Formula & Space group & System & Method & Result \\
\hline
Co6NbTa & Fm-3m, #225 & biaxially strained by +2% in the (110) plane & vdW-DF-cx & electronic DOS in a window of about ±0.2 eV centered on the Fermi energy 1.036 states/eV per atom; energy difference ΔE with respect to the unstrained lattice 14.47 meV atom⁻¹; average in-plane stress (σxx + σyy)/2 (tensile > 0) 9.992 GPa \\
BaCoLa2 & R3m, #160 & - & r2SCAN & electronic DOS in a window of about ±0.2 eV centered on the Fermi energy 0.937 states/eV per atom; mean Fermi velocity ⟨vF⟩ 3.077 10⁵ m/s \\
Al2S3Y & P-3m1, #164 & - & WC & electronic DOS in a window of about ±0.2 eV centered on the Fermi energy 0.364 states/eV per atom \\
LiSe2Zr & P-3m1, #164 & uniaxially strained by -0.75% along [0001] & r2SCAN+SOC & electronic DOS in a window of about ±0.2 eV centered on the Fermi energy 0.409 states/eV per atom; mean Fermi velocity ⟨vF⟩ 5.130 10⁵ m/s; energy difference ΔE with respect to the unstrained lattice 0.311 meV atom⁻¹; uniaxial tensile stress (negative in compression) -0.663 GPa \\
Mg2Ti3 & R-3m, #166 & biaxially strained by -2.4% in the (0001) plane & PBEsol & electronic DOS in a window of about ±0.2 eV centered on the Fermi energy 1.257 states/eV per atom; spin polarisation of the electronic states near the Fermi level 1.71 %; largest atomic spin magnetic moment 0.751 μ_B; energy difference ΔE with respect to the unstrained lattice 10.32 meV atom⁻¹; average in-plane stress (σxx + σyy)/2 (tensile > 0) -3.945 GPa \\
AsNbP2Ta2 & Amm2, #38 & uniaxially strained by -2% along [001] & rev-vdW-DF2 & electronic DOS in a window of about ±0.2 eV centered on the Fermi energy 0.163 states/eV per atom; energy difference ΔE with respect to the unstrained lattice 4.266 meV atom⁻¹; uniaxial tensile stress (negative in compression) -4.112 GPa \\
CuNi4Ta & F-43m, #216 & - & TM & electronic DOS in a window of about ±0.2 eV centered on the Fermi energy 0.683 states/eV per atom \\
In4SSe & C2/m, #12 & - & LDA (VWN) & electronic DOS in a window of about ±0.2 eV centered on the Fermi energy 0.265 states/eV per atom \\
YSc4 & I4/mmm & - & PBEsol+U & electronic DOS in a window of about ±0.2 eV centered on the Fermi energy 1.797 states/eV per atom \\
NaCl-type gallium monoarsenide & - & - & HSE06 & electronic DOS in a window of about ±0.2 eV centered on the Fermi energy 0.448 states/eV per atom; mean Fermi velocity ⟨vF⟩ 11.23 10⁵ m/s \\
C2Hf3 & R3m, #160 & - & HISS & electronic DOS in a window of about ±0.2 eV centered on the Fermi energy 0.410 states/eV per atom \\
Nb4AsP3 & C2 & - & HSE12s & electronic DOS in a window of about ±0.2 eV centered on the Fermi energy 0.085 states/eV per atom \\